Calculated properties

r2SCAN predicts that Cu1 Zr1 (space group #221) (spin-restricted) has a modulus of elasticity in shear of 28 GPa and a modulus of elasticity in tension of 79 GPa. In the lab, Cu1 Zr1 (amorphous) shows a shear modulus of 31.25 GPa (metallic glass) and a Young's modulus of 85.3 GPa (293 K).
r2SCAN gives B6 Hf2 Ti1 (space group #194) a modulus of elasticity in shear of 253 GPa and a modulus of elasticity in tension of 571 GPa.
r2SCAN+rVV10 gives K1 O6 Ti2 V1 (space group #2) a modulus of elasticity in shear of 27 GPa and a modulus of elasticity in tension of 72 GPa.
r2SCAN predicts that TiHg (space group P4/mmm) has a modulus of elasticity in shear of 53 GPa and a modulus of elasticity in tension of 139 GPa.
r2SCAN predicts that Au2 Ca1 Mg1 (space group #11) has a modulus of elasticity in shear of 20 GPa and a modulus of elasticity in tension of 52 GPa.
r2SCAN gives Ti3Mo3Si2B (space group P-62m) a modulus of elasticity in shear of 106 GPa and a modulus of elasticity in tension of 271 GPa.
r2SCAN gives Rb2HgO2 (space group I4/mmm) a modulus of elasticity in shear of 13 GPa and a modulus of elasticity in tension of 33 GPa.
r2SCAN predicts that Ba1 Mg1 N3 Ta1 (space group #44) has a modulus of elasticity in shear of 51 GPa and a modulus of elasticity in tension of 135 GPa.
PBE gives B4 Er1 Ir4 (space group #13) a modulus of elasticity in shear of 59 GPa and a modulus of elasticity in tension of 164 GPa.
r2SCAN gives Ge3 Mo5 (space group #140) a modulus of elasticity in shear of 106 GPa and a modulus of elasticity in tension of 277 GPa.
r2SCAN+rVV10 gives Ba1 F8 Sc2 (space group #65) a modulus of elasticity in shear of 30 GPa and a modulus of elasticity in tension of 76 GPa.
r2SCAN gives In1 Lu3 S6 (space group #43) a modulus of elasticity in shear of 32 GPa and a modulus of elasticity in tension of 81 GPa.
r2SCAN predicts that In1 Ir1 Li1 Nb1 (space group #216) has a modulus of elasticity in shear of 76 GPa and a modulus of elasticity in tension of 198 GPa.
r2SCAN gives C4 Ga1 Mo2 V3 (space group #187) (spin-restricted) a modulus of elasticity in shear of 172 GPa and a modulus of elasticity in tension of 423 GPa.
r2SCAN gives Na2 O7 Zn6 (space group #12) a modulus of elasticity in shear of 35.1 GPa and a modulus of elasticity in tension of 93 GPa.
r2SCAN+rVV10 gives KCuSe (space group P63/mmc) a modulus of elasticity in shear of 27 GPa and a modulus of elasticity in tension of 67 GPa.
PBE predicts that ZrCrB4 (space group Cmmm) (no spin) has a modulus of elasticity in shear of 207 GPa and a modulus of elasticity in tension of 488 GPa.
r2SCAN predicts that Bi2 Fe1 Tm6 (space group #189) has a modulus of elasticity in shear of 37 GPa and a modulus of elasticity in tension of 94 GPa.
r2SCAN predicts that Co1 Re1 Ta2 (space group #225) has a modulus of elasticity in shear of 115 GPa and a modulus of elasticity in tension of 298 GPa.
r2SCAN gives ScAu2Si2 (space group I4/mmm) a modulus of elasticity in shear of 20 GPa and a modulus of elasticity in tension of 58 GPa.
r2SCAN predicts that Cd1 Ni1 O3 (space group #148) has a modulus of elasticity in shear of 57 GPa and a modulus of elasticity in tension of 153 GPa.
PBE predicts that K2 O6 Sb1 Ta1 (space group #225) has a modulus of elasticity in shear of 116 GPa and a modulus of elasticity in tension of 283 GPa.
PBE predicts that LaEuMg (space group Fmmm) has a modulus of elasticity in shear of 8 GPa and a modulus of elasticity in tension of 22 GPa.
r2SCAN gives Ge1 Rh3 Y2 (space group #166) a modulus of elasticity in shear of 55 GPa and a modulus of elasticity in tension of 146 GPa.